Within DFT (r2SCAN), LaPtGa₂Ge [I4mm] is found to have an elastic constant (C11) of 151 GPa, an elastic constant (C12) of 64.3 GPa, an elastic constant (C13) of 71.6 GPa, an elastic constant (C33) of 155 GPa, an elastic constant (C44) of 49.7 GPa and an elastic constant (C66) of 49.0 GPa.

Within DFT (r2SCAN), La₃AlVS₇ [P6₃] is found to have an electron density of states mass of 8.4 m_e, an effective density of conduction states at 300 K of 6.1e+20 per cm³, a distance to the next conduction band of its spin of 0.00 eV, a hole mass of 2.8 m_e, a hole density of states mass of 5.0 m_e and an effective density of valence states at 300 K of 2.8e+20 per cm³.

CsPbNpO₆ [Imma] was studied in DFT (r2SCAN), where its hole mass (along b) equals 1.8 m_e, its hole mass (along a) equals 2.5 m_e and its hole mass (along c) equals 3.9 m_e.

LiSrAuS₂ [P2/c] was studied in DFT (r2SCAN), where its electron density of states mass equals 0.58 m_e, its effective density of conduction states at 300 K equals 1.1e+19 per cm³, its distance to the next conduction band equals 0.55 eV, its hole mass equals 0.78 m_e, its hole density of states mass equals 0.77 m_e and its effective density of valence states at 300 K equals 1.7e+19 per cm³.

LaPt₂Al [P6₃/mmc] was studied in DFT (r2SCAN), where its volume equals 21 Å³/atom.

KNb₄O₆ [P4/mmm] was studied in DFT (r2SCAN), where its wavelength (dip in reflectance) equals 510 nm and its reflectance (dip in reflectance) equals 36 %.

Ca₄Rh₉Ga₅ [R3̄m] was studied in DFT (r2SCAN), where its colour CIELAB (L*) equals 84, its colour CIELAB (a*) equals -4, its colour CIELAB (b*) equals 5 and its colour CIELAB (C*) equals 7.

NaCeZrS4 [Imma] was studied in r2SCAN+rVV10, where its volume equals 26 Å³/atom.

TiMnPtAl [F-43m] was studied in r2SCAN with spin–orbit coupling, where its valence split off energy equals 0.077 eV, its valence spin splitting equals 20 meV, its conduction spin splitting equals 0.00 meV and its conduction spin splitting coefficient α equals 0.09 eV Å.

Within hybrid DFT (HSE06), Ca₂PbFeCl₈ [P2/m] is found to have a calculated band gap of 3.9 eV.

Within DFT (r2SCAN), NaLaGa4S8 [Fddd] is found to have an electrons per atom (filled shells, La 5d) of 1.6, an electrons per atom (filled shells, La 4f) of 0.2, a band centre from the valence band top (filled shells, La 4f) of -1.30 eV, an electrons per atom (filled shells, Ga 4s) of 0.9, a band centre from the valence band top (filled shells, Ga 4s) of -7.07 eV and an electrons per atom (filled shells, Ga 4p) of 1.7.

Within r2SCAN+rVV10, Sr₆Sb₂AsSe [P2₁/c] is found to have a states at the Fermi level of 0.20 per eV per atom.